## YAG (Y3Al5O12) (Ia-3d), K on Al's site, on the 16a site with 6 O neighbours at a mean 1.92 Å
r2SCAN meta-GGA results
remark: this charge state isn't settled
QTAIM charge of the K atom with the defect in the +2 charge state: 0.78 e
QTAIM charge of the K atom with the defect in the -2 charge state: 0.76 e

## wurtzite BeO (P63mc), interstitial K
r2SCAN meta-GGA results
remark: the guest may have taken a host atom's site; this charge state isn't settled; may be far off, from a poor partition
QTAIM charge of the K atom with the defect in the -3 charge state: 0.67 e

## zirconia (Pca21), potassium on the zirconium site
r2SCAN meta-GGA results
QTAIM charge of the K atom with the defect in the +1 charge state: 0.83 e

## HfZrO4 (P-1), K on Hf's site, an ordered alloy
r2SCAN meta-GGA results
QTAIM charge of the K atom with the defect in the +1 charge state: 0.81 e
QTAIM charge of the K atom with the defect in the -1 charge state: 0.80 e
QTAIM charge of the K atom with the defect in the -3 charge state: 0.79 e